DFT results

formula; space group; system; functional; remark; result
a-InGaZnO (In:Ga:Zn = 2:1:1); -; "O atom (bonded to 1 Ga and 2 Zn; 2.68 Å from the defect) at interstitial H (charge -1; as a hydroxyl; nearest metals In at 2.6 Å, In at 2.7 Å, Zn at 2.8 Å, Ga at 2.8 Å and Zn at 3.2 Å)"; HSE06 on r2SCAN geometries; "such values missed their lab check; a learned potential made the glass; it may ionize in a larger cell; metals trap two of the electrons, and in HSE06 such forms are almost never as stable as charge +1"; ¹⁷O quadrupole coupling constant (C_Q) 5.81 MHz
monoclinic hafnium dioxide; P21/c; Ti_{Hf}–O_{i}, charge state -2, at the O site coordinated by 3 Hf at 2.04–2.14 Å; r²SCAN; -; "Bader charge on a single O atom at 0.6 Å from the defect centre -1.30 e; Bader charge on a single Hf atom at 1.5 Å from the defect centre 2.62 e; Bader charge on a single O atom at 2.1 Å from the defect centre -1.20 e; Bader charge on a single Hf atom at 2.3 Å from the defect centre 2.63 e; average Bader charge of 2 O atoms 2.4 Å from the defect center -1.29 e; Bader charge on a single Hf atom at 2.4 Å from the defect centre 2.63 e"
β-Ga2O3(-201) slab in vacuum (6 cation layers, bulk space group C2/m); -; Miller indices referred to a 12.2 × 3.0 × 5.8 Å cell, clean surface; one-shot HSE06 on r2SCAN+rVV10 orbitals and geometries; not checked against measurements; "E_surf (mean of both faces) 0.95 J m-2; energy relative to the bulk β (C2/m) phase 220.7 meV per cation"
bare Mo(110); -; O atom (bonded to 3 Mo of the surface) of reacted CO2 (split into O (on Mo) and CO (on Mo)), coverage 0.89 per nm²; PBEsol ΔSCF on r2SCAN+rVV10 geometries; "not checked against measurements; other products may be lower"; O 1s binding energy shift relative to O bonded to C in gas-phase CO2 (work function of the adsorbate-free surface added) -6.14 eV
cubic diamond (carbon); -; Al_{C}–As_{C}, ground-state configuration in each charge state; HSE; -; "change in defect formation energy at -1.5% volumetric strain under hydrostatic deformation, charge state +2, Fermi level at the VBM 765 meV; change in defect formation energy at +1.5% volumetric strain under hydrostatic deformation, charge state +2, Fermi level at the VBM -749 meV; formation energy shift for q = +2 at E_F = E_V under -2% in-plane biaxial strain on (001), energetically preferred orientation 2066 meV; formation energy shift for q = +2 at E_F = E_V under +2% in-plane biaxial strain on (001), energetically preferred orientation -1272 meV; strain-induced shift in formation energy for the lowest-energy defect orientation, uniaxial stress along [110], -1% strain, q = +2, E_F = E_VBM 380 meV; strain-induced shift in formation energy for the lowest-energy defect orientation, uniaxial stress along [110], +1% strain, q = +2, E_F = E_VBM -463 meV"
BH3 adsorbate on Rh(111); -; -; rev-vdW-DF2; this method missed its lab check on binding energies; "harmonic Gibbs free energy of adsorption at 10 Pa and 200 °C -1.54 eV; harmonic Gibbs free energy of adsorption at 10 Pa and 300 °C -1.29 eV; harmonic Gibbs free energy of adsorption at 10 Pa and 400 °C -1.05 eV"
bare (10-10) face of AlN; -; C atom (bonded to H and 2 C, and to Al of the surface) of intact adsorbed MgCp2, surface concentration Γ = 1.08 nm⁻²; r2SCAN on r2SCAN+rVV10 geometries; partly dissociated, with a bond stretched by over 18%; "Bader charge on C in the ground state -0.40 e; Bader atomic charge q(C) in the core-hole final state, hole charge counted -1.40 e; adsorbate's uptake of Bader electrons in response to core ionisation (overstates the charge transfer) 0.21"
gaseous TaF5(PH3); -; name: pentafluoro(phosphine)tantalum; B2GP-PLYP-D3(BJ)//ωB97X-D3(BJ); not checked against measurements; "vertical ionisation energy (VIE) 11.95 eV; adiabatic ionisation energy (cation relaxes to weakly associated fragments) 9.83 eV; vertical electron affinity (VEA) -0.02 eV; EA_adiab 0.76 eV; vertical detachment energy of the anion 1.58 eV"
gaseous B(vinyl)Cl2⁺; -; doublet, cation of: dichloro(vinyl)borane; ωB97X-D3(BJ); -; "minimum Cl atomic spin population (Hirshfeld) -0.01; highest chlorine atomic spin population (Hirshfeld) 0.14"
clean W(110) surface; -; tetrakis(dimethylamido)zirconium adsorbed, surface cell area 1.13 nm²; transition-state theory on r2SCAN+rVV10; -; "Arrhenius desorption activation energy of the intact molecule at 250 °C 4.15 eV; base-10 logarithm of the Arrhenius A factor for non-dissociative desorption in s⁻¹ at 250 °C 24.2; log10 k_des (k_des in s⁻¹) for desorption of the intact molecule at 150 °C -25.2; log10 k_des (k_des in s⁻¹) for desorption of the intact molecule at 250 °C -15.7; log10 k_des (k_des in s⁻¹) for desorption of the intact molecule at 350 °C -9.4; log10 k_des (k_des in s⁻¹) for desorption of the intact molecule at 450 °C -4.8"
wurtzite GaN with Sc replacing Ga at the 180° domain wall on (10-10); -; inversion boundary IDB* with zigzag structure, defect with q = 0, periodic wall area 99 Å² per defect; r2SCAN+rVV10; not checked against measurements; "defect–domain-wall binding energy (positive = attractive) 0.123 eV; energy difference between the two domains (absolute value) 0.000 eV"
Si dangling bond back-bonded to two Si atoms and one O atom near the interface of a Si(001)/SiO2/La-doped HfO2 stack; -; 0.4 Å into the Si from interface 4, the lower (001) face of Si against SiO2, total charge 0, reaction: Si• + H2 → Si-H + H; RPBE; "one path at one site in one model; the released atom ends up bonded, not free; the same calculation in HSE06 missed its lab check"; "energy of the initial state with respect to the neutral dangling bond plus free H2 0.11 eV; energy at the top of the minimum-energy path relative to the unreacted neutral dangling bond and isolated H2 1.30 eV; FS energy referenced to the separated reactants, neutral dangling bond and gas-phase H2 0.02 eV; total-energy change from separated reactants to separated products 1.07 eV"
unsupported (100) nanosheet comprising 6 cationic layers of orthorhombic Pca21-Hf0.5Zr0.5O2; -; bare slab strained biaxially to +1.5%, with c as the polar axis and Hf planes alternating with Zr planes; r2SCAN+rVV10; "not checked against measurements; it may have no barrier to the lower form; only metastable"; "σ_surf along the 5.11 Å cell vector (tension-positive convention) 1.22 N/m; surface stress f_⊥ (perpendicular to the 5.11 Å cell edge, positive for tension) 1.11 N/m; magnitude of the surface shear stress along the 5.11 Å cell edge 5.82 N/m"
Si(100)-(2×1), with one OH and one H on each dimer, and every OH on the same side of the row; -; "surface Si atom (bonded to O and 2 Si, and to O of the adsorbate; 1.5 Å below the adsorbate-free surface's top heavy atom) beside reacted CF3COOH (inserted into a surface Si-Si bond), coverage 0.85 per nm²"; HSE06 ΔSCF on r2SCAN+rVV10 geometries; other products may be lower; "silicon 2p3/2 ionisation energy referred to the adsorbate-free surface's vacuum level after calibration against a single measured line 105.45 eV; Si 2p3/2 relative binding energy (substrate line set to zero) 1.77 eV"
Gd-doped wurtzite Al0.67Sc0.33N with Gd on 4.17% of cation sites; -; fully relaxed, single Al30Sc16Gd2N48 SQS; r²SCAN; the same calculation in r2SCAN+rVV10 missed its lab check; "optical dielectric constant normal to the c-axis 5.11; ε_∞,∥ 5.31"
the gas-phase ion-pair formation e⁻ + SiMeEt → SiMe⁺ + C2H5⁻ + e⁻; -; -; ωB97M-V//ωB97X-D3(BJ); not checked against measurements; minimum energy thermochemically required for the reaction at 0 K 10.07 eV
CH3C(O)CHC(CH2)O ligand transfer from adsorbed Ni(CH3C(O)CHC(CH2)O)(acac) to the Ni(111) surface leaving adsorbed Ni(acac); -; acac: acetylacetonate; rev-vdW-DF2; this method missed its lab check; activation energy from the adsorbed reactant 0.98 eV
aqueous-phase B–O hydrolysis of the borosilicate glass model B(OH)2–OSi(OH)3 with H3O⁺ as the acid; -; no further explicit waters, etchant at 1 mol/L, associative path; DLPNO-CCSD(T)/CBS//B3LYP-D4 plus ωB97M-V/SMD solvation; "this method missed its lab check; the change with temperature is unreliable; with so few waters the separated reactants lie too high, so the etchant seems too reactive"; "lg(k/s⁻¹) per bond from Eyring theory at 80 °C and c(etchant) = 1 mol/L 0.8; lg(k/s⁻¹) per bond from Eyring theory at 160 °C and c(etchant) = 1 mol/L 1.9"
perovskite-phase SrTiO3 with 2 nitrogen substituted for oxygen and 1 oxygen vacancy for every 4 formula units; -; lowest-energy configuration found, zero stress, space group P1, pseudocubic axes a ≤ b ≤ c, single-domain response at 0 K and constant strain; r2SCAN+rVV10 with PBEsol's Born charges and ε∞; "this method missed its lab check; the cell is polar, so this may be a frozen ferroelectric's response; omits the quantum motion that keeps real SrTiO3 non-polar"; "smallest principal component of the static permittivity tensor 56.7; middle eigenvalue of ε_static 63.5; static dielectric constant ε_s (largest principal component) 81.9"
reaction IrH(PF3)4(g) + SiH2Cl2(g) → IrSi(s) + 4 PF3(g) + 1/2 H2(g) + 2 HCl(g); -; -; ωB97M-V with measured sublimation enthalpies and rev-vdW-DF2's formation energy of the solid; this method missed its lab check; reaction enthalpy ΔH at T = 298 K 2.49 eV
gaseous SiCl2(OH); -; name: dichloro(hydroxo)silicon; ωB97X-D3(BJ); -; "charge on the Si atom from Hirshfeld population analysis (HPA) 0.34 e; minimum Hirshfeld atomic charge q(Cl) -0.13 e; highest Hirshfeld charge on any Cl atom -0.10 e; Hirshfeld charge of the hydroxo ligand -0.11 e; unpaired spin population on silicon from Hirshfeld analysis 0.68; minimum Cl atomic spin population (Hirshfeld) 0.11"
an adatom of Al on free-standing monolayer GaSe; -; -; dielectric-dependent range-separated hybrid r2SCAN; "one charge is never the lowest in HSE06 (negative U); such values missed their lab check"; "(+/0) defect level above the top of the valence band 2.62 eV; (+/0) defect level below the bottom of the conduction band 1.11 eV; defect level ε(+1/0) with respect to the vacuum level -4.17 eV; (0/-) defect level above the top of the valence band 2.62 eV; (0/-) defect level below the bottom of the conduction band 1.12 eV; defect level ε(0/-1) with respect to the vacuum level -4.18 eV"
zinc(II) oxide; -; Va_{O}–Va_{Zn}, charge state 0; r²SCAN; such values missed their lab check, which had only other elements; "initial-state Zn 2p ΔBE referenced to the defect-free host (1 atom, distance to defect center 2.9 Å, algebraic minimum over 2 nonequivalent sites at that distance) 1.10 eV; initial-state Zn 2p core-level binding energy shift relative to the pristine crystal, averaged over 2 atoms at 2.9 Å from the defect center (higher value of 2 inequivalent site types at that distance) 1.27 eV; Zn 2p E_B(defective) − E_B(pristine) in the initial-state picture for an atom 3.1 Å from the defect centre -0.23 eV; mean initial-state Zn 2p binding energy shift of 2 atoms at 3.3 Å from the defect centre, relative to the pristine crystal -0.35 eV; Zn 2p E_B(defective) − E_B(pristine) in the initial-state picture for an atom 3.4 Å from the defect centre -0.35 eV; mean initial-state Zn 2p binding energy shift of 2 atoms at 3.8 Å from the defect centre, relative to the pristine crystal -0.43 eV"
MoO2Cl2 adsorbed on fluorinated rutile SnO2(110), with 4.7 terminal F and 4.7 bridging F per nm²; -; coverage 0.78 per nm², intact; r2SCAN+rVV10; at best metastable, as a reacted form is lower in r2SCAN+rVV10; "net QTAIM charge of the adsorbate 0.10 e; adsorbate-induced shift of the vacuum level -0.34 eV"
C2O4²⁻(aq); -; "singlet; ligand, in any protonation state: oxalate"; ωB97M-V/SMD//B3LYP-D4 with no outer waters; -; "HOMO energy -8.676 eV; lowest unoccupied molecular orbital (LUMO) energy (state may be diffuse) 1.176 eV; implicit-solvent free energy of solvation -932.7 kJ/mol; dipole moment relative to the centre of mass 0.00 D"
bilayer of GaSe-type Ga2SSe (Se-Ga-Ga-S from the bottom) on H-MoTe2 in AbA CaaC stacking; -; anion positions in capital letters, lowest plane first, strained to remove the lattice mismatch; optB86b-vdW; not checked against measurements; "electrostatic potential difference (vacuum above minus vacuum below) -176.3 mV; interlayer shear frequency ω_S in the rigid-layer model 13.2 cm⁻¹; layer-breathing mode (LBM) frequency for rigid layers 25.0 cm⁻¹"
Mg_W substitutional defect in amorphous WN; -; average over sites; PBEsol on r2SCAN geometries; "not checked against measurements; a learned potential made the glass"; substitution energy with bulk Mg and bulk W as reference states -0.55 eV
a-InGaZnO (In:Ga:Zn = 3:1:2); -; "O atom (bonded to 2 In and 2 Zn; 3.04 Å from the defect) at an O vacancy (charge 0; the missing O was bonded to 3 In and 1 Zn; nearest metals Zn at 1.5 Å, In at 2.0 Å, In at 2.4 Å, In at 2.7 Å and In at 3.4 Å)"; r²SCAN; "not checked against measurements; a learned potential made the glass; includes a lasting rearrangement of the glass; with the core hole its sign may differ"; "initial-state O 1s core-level binding energy shift relative to the O average in the defect-free film 0.42 eV; defect-induced initial-state shift in the O 1s binding energy of the same atom 0.32 eV"
isolated Al⁰–As⁰ atom pair; -; head-on impact, CM-frame energies, lowest electronic state obtained; scalar-relativistic r2SCAN; not checked against measurements; "minimum approach distance at an energy of 1 eV 1.750 Å; minimum approach distance at an energy of 3 eV 1.648 Å; minimum approach distance at an energy of 10 eV 1.452 Å; minimum approach distance at an energy of 30 eV 1.203 Å; minimum approach distance at an energy of 100 eV 0.913 Å; minimum approach distance at an energy of 300 eV 0.692 Å"
wurtzite GaN alloyed with Mg and Hf at 25% and 25% of the cation sites, respectively; -; fully relaxed, single Ga24Mg12Hf12N48 SQS; LDA; not checked against measurements; "static relative permittivity ε_r normal to c at constant strain 10.61; low-frequency dielectric constant for E ∥ c, clamped cell 14.44"
isolated Ti⁰–Ba⁰ atom pair; -; most stable electronic state found, E = 0 for the dissociated atoms; scalar-relativistic ωB97M-V; not checked against measurements; "pair interaction energy at an interatomic distance of 2.2 Å 1.457 eV; pair interaction energy at an interatomic distance of 2.4 Å 0.598 eV; pair interaction energy at an interatomic distance of 2.6 Å 0.240 eV"
bare WC(0001), ending in W; -; H2 adsorbed, 0.88 nm² cell; rev-vdW-DF2//r2SCAN+rVV10; not checked against measurements; molecular adsorption energy (negative if bound) -0.45 eV